V<sub>3</sub>Re<sub>3</sub>OsSi (R-3m) was studied in PBEsol with the coupling to phonons, where its electronic specific heat coefficient γ equals 9.38 mJ/(mol K²).
Y<sub>3</sub>MgN (Pm-3m) was studied in PBEsol with the coupling to phonons, where its electronic specific heat coefficient γ equals 13.55 mJ/(mol K²).